SCAN+rVV10 run on USbBi [P4/nmm, #129], +2.4% biaxial strain in the (001) plane finished: net magnetic moment = 0.00 μB per atom
DFT-PBEsol run on SrCaCo4C4 [I422, #97], on the lattice of SrCaCo4N4 finished: density of states within about 0.2 eV of the Fermi level = 0.514 states/eV per atom